Simulation summary

Ca3Ga2Sb4 in C2/c was studied in r²SCAN+SOC, where its volume equals 30 A^3/atom.